Computed values

PET-OMat-S+D3(BJ) (machine-learned potential) gives Sb$_{6}$Se$_{4}$S$_{2}$Te$_{3}$ in P$\bar{1}$, no. 2 (remark: doubtful: it relaxed to a cell whose proportions differ from the given one's by over 8%) a volume of 27.7 Å³ per atom.
PET-OMat-S (machine-learned potential) predicts that TlSe-type In$_{0.5}$Ga$_{0.5}$Te in I4/mcm, no. 140 has a volume of 31.4 Å³ per atom.